Computed values

Calculations on the (010) face of Ge2BiSbTe5 (Cm, monoclinic) (film 9.1 angstroms in thickness) with LDA (remark: doubtful: it includes the strain energy of another functional's geometry) yield a surface energy of 0.28 J/m2. With r²SCAN, we obtain for an iron-for-manganese substitution (FeMn) in MnNi3O4 (P2/m, monoclinic) (1 out of 4) a density of states within about 0.4 eV of the Fermi level of 0.132 states/eV per atom, a spin polarisation near the Fermi level of 34.09 %, a net spin moment of the cell of 0.961 μB and a largest spin moment on one atom of 4.085 μB.